DFT results

[r2SCAN on HSE06 geometries] 4H-SiC (P63mc), vanadium (V, which isn't a vacancy) on Si's site, 4H polytype, charge -1, spin 1, on the quasi-cubic site of Si, about C3v symmetry, nucleus: V with 4 C at 2.02 to 2.06 Å, part of the defect and with the most spin: site spin magnetisation (Voronoi-cell integration) = 1.814 electrons